Simulation summary

## MgSnN2 (space group P3m1), ε_biax = -3% in the (0001) plane
DFT (PBE) results
mean in-plane stress, positive in tension: -8.502 GPa

## AuAg9In2 (space group P4/mmm), ε_biax = -2.4% in the (100) plane
DFT (PBEsol) results
mean in-plane stress, positive in tension: -3.149 GPa

## SnWO5 (space group Pm), +1.6% biaxial strain in the (001) plane
DFT (PBEsol) results
mean in-plane stress, positive in tension: 4.138 GPa

## ordered Mg0.5Cd0.5 (space group P3m1), ε_biax = +4.5% in the (0001) plane
DFT (PBE) results
mean in-plane stress, positive in tension: 2.151 GPa

## Ge2Ga2Te5 (space group P-3m1), ε_biax = -0.8% in the (0001) plane
rev-vdW-DF2 results
mean in-plane stress, positive in tension: -0.656 GPa

## Ge3N4 (space group I-43d), ε_biax = -2.25% in the (110) plane
DFT (PBE) results
mean in-plane stress, positive in tension: -9.325 GPa

## SrPb3 (space group Pm-3m), ε_biax = -2% in the (001) plane
DFT (PBEsol) results
mean in-plane stress, positive in tension: -1.337 GPa

## ReMoO6 (space group P6/mmm), ε_biax = +3% in the (10-10) plane
DFT (PBEsol) results
mean in-plane stress, positive in tension: 12.37 GPa

## AuCuSn8 (space group C222), +1% biaxial strain in the (001) plane, other dimensions held
DFT (PBE) results
remark: doubtful
mean in-plane stress, positive in tension: 1.149 GPa

## ordered Hf0.5Ti0.5O2 (space group Pmn21), ε_biax = -1.2% in the (010) plane
DFT (PBEsol) results
mean in-plane stress, positive in tension: -2.272 GPa

## Ba2SnTiO6 (space group P4/mmm), ε_biax = -3% in the (001) plane
DFT (PBE) results
mean in-plane stress, positive in tension: -10.12 GPa

## Ni2Cu5 (space group C2/m), +3.6% biaxial strain in the (001) plane, other dimensions held
DFT (PBEsol) results
mean in-plane stress, positive in tension: 12.23 GPa

## Sn5SiGe6 (space group P3m1), biaxially strained by -3% in the (11-20) plane, cell otherwise fixed
MS2 results
mean in-plane stress, positive in tension: -4.984 GPa

## ZnCdSeTe (space group P3m1), biaxially strained by +2% in the (11-20) plane, cell otherwise fixed
DFT (PBEsol) results
mean in-plane stress, positive in tension: 2.133 GPa

## Ge3Si3N8 (space group C2), -3% biaxial strain in the (100) plane
DFT (PBEsol) results
mean in-plane stress, positive in tension: -8.333 GPa

## TlTe (space group I4/mcm), ε_biax = +2% in the (100) plane
DFT (PBE) results
mean in-plane stress, positive in tension: 0.862 GPa

## Au2Cu2In3Sn (space group Pmm2), ε_biax = +1% in the (010) plane
DFT (PBE) results
mean in-plane stress, positive in tension: 0.382 GPa

## CoNiSi4 (space group R-3m), biaxially strained by +3% in the (0001) plane, cell otherwise fixed
DFT (PBEsol) results
remark: doubtful
mean in-plane stress, positive in tension: 11.09 GPa

## ordered W0.5Mo0.5O3 (space group P4mm), ε_biax = -1.5% in the (001) plane
DFT (PBE) results
remark: doubtful
mean in-plane stress, positive in tension: -5.250 GPa

## MgYAuPb (space group F-43m), ε_biax = +1% in the (001) plane
MS2 results
mean in-plane stress, positive in tension: 0.539 GPa

## ordered Ge0.5Si0.5O2 (space group C2), biaxially strained by +4.5% in the (001) plane, cell otherwise fixed
rigid-ion Morse (force field) results
mean in-plane stress, positive in tension: 6.216 GPa

## AuAg2In (space group P3m1), ε_biax = -1.2% in the (11-20) plane
DFT (PBE) results
mean in-plane stress, positive in tension: -0.296 GPa

## ordered Ge0.25Si0.75O2 (space group P3), ε_biax = -1% in the (10-10) plane
DFT (PBE) results
mean in-plane stress, positive in tension: -1.658 GPa

## PdSeS (space group Pca21), biaxially strained by +3% in the (010) plane, cell otherwise fixed
rev-vdW-DF2 results
mean in-plane stress, positive in tension: 5.584 GPa